According to r2SCAN meta-GGA, BaMgAu4Sn2 in R-3m, rhombohedral has a volume per atom of 23.6 Å3/atom.

At the r2SCAN meta-GGA level, Ti2TaV2B6 in Cmmm, orthorhombic shows a volume-normalized absorption cross section of a small nanosphere in water (400–700 nm) of 12 μm²/μm³ and a volume-normalized absorption cross section of a small nanosphere in water (700–1350 nm) of 5.0 μm²/μm³.

When RbF (Fm-3m) is measured, the bulk modulus is 26.2 GPa. At the r2SCAN meta-GGA level, rock salt RbF in Fm-3m, cubic shows a bulk modulus of 30 GPa.

At the r2SCAN meta-GGA level, Y3GeN2 in P6_3/mmc, hexagonal shows an optical reflectivity R at 450 nm of 34 %, an optical reflectivity R at 550 nm of 52 %, an optical reflectivity R at 633 nm of 54 % and an optical reflectivity R at 650 nm of 54 %.

At the r2SCAN+rVV10 level, 1T-VS2 in P-3m1 shows a magnitude of C_Q(S) of 6.37 MHz and a maximum sulfur nuclear quadrupole resonance (NQR) frequency of 3.19 MHz.

According to HSE06 hybrid DFT, YPd6Sb in P4/mmm, tetragonal has a calculated VBM–CBM gap of 0.00 eV.

According to r2SCAN+U+rVV10, KVCl4 in I4_1/amd, tetragonal has a formation energy per atom of -1.68 eV per atom.

At the r2SCAN meta-GGA level, ZrZnIn in C2/m, monoclinic shows an Im ε_inter at ħω = 0.5 eV of 41, an Im ε_inter at ħω = 0.75 eV of 37, an Im ε_inter at ħω = 1 eV of 22, an Im ε_inter at ħω = 1.25 eV of 20, an Im ε_inter at ħω = 1.5 eV of 22 and an Im ε_inter at ħω = 2 eV of 16.

According to r2SCAN + spin-orbit coupling, RbSbTeO6 in P312, trigonal has a magnitude of the valence-band spin splitting of 2 meV and a conduction band spin-splitting energy of 0.00 meV.

According to r2SCAN+rVV10, Rb2ThS3 in C2/m, monoclinic has a hole effective mass at 14° from the a axis of 1.4 mₑ, a b-axis hole effective mass of 2.4 mₑ and a hole effective mass at 14° from the normal to the ab plane of 7.7 mₑ.

At the r2SCAN meta-GGA level, MoNi6Cu in P4/mmm, tetragonal shows a ⟨V_Bader⟩(Mo) of 12.5 Å^3, a ⟨V_Bader⟩(Ni) of 10.9 Å^3 and a ⟨V_Bader⟩(Cu) of 10.8 Å^3.

According to HSE06 hybrid DFT, Y3BiP2 in P-3m1, trigonal has a calculated E_g (with SOC) of 0.00 eV.